Calculated properties

crystal; case; functional; remark; ΔE‡ of the domain-wall step through the defect, easier direction [eV]; barrier to the wall stepping through the defect in the less favorable direction [eV]
Bi dopant on the Pb sublattice at the (100)-plane 180° domain wall in tetragonal PbTiO3; a and b constrained to SrTiO3 substrate values, total defect charge q = +1, defect at x, y, z = (0, 0, 0) in the non-polar parent phase cell, one per 65 Å² of wall area, no bowing or kinks during wall motion; LDA on r2SCAN+rVV10 geometries; "not checked against measurements; uncorrected for its images' field, which can attract the wall; may not be converged with the cell's length"; 0.242; 0.481